DFT results

At the RPBE level, monoclinic Rh$_{3}$Te$_{4}$ (C2/m) (face: (1 0 0)) (remark: on (100)) shows a DFT-RPBE potential of zero charge (pzc) of -0.20 V and an electrochemical double layer capacitance per unit area at the RPBE level of 16.5 μF/cm².
According to RPBE, Mn2Pd3 (I4/mmm) (face: (1 0 5)) (remark: on (105)) has a DFT-RPBE potential of zero charge (pzc) of -0.32 V and an electrochemical double layer capacitance per unit area at the RPBE level of 20.2 μF/cm².
At the RPBE level, monoclinic Pt$_{6}$Si$_{5}$ (P2$_{1}$/m) (face: (0 0 1)) (remark: on (001)) shows a DFT-RPBE potential of zero charge (pzc) of 0.22 V and an electrochemical double layer capacitance per unit area at the RPBE level of 15.4 μF/cm².
At the RPBE level, orthorhombic Ru$_{5}$Rh$_{7}$ (Amm2) (remark: on (100)) shows a DFT-RPBE potential of zero charge (pzc) of 0.23 V and an electrochemical double layer capacitance per unit area at the RPBE level of 16.7 μF/cm².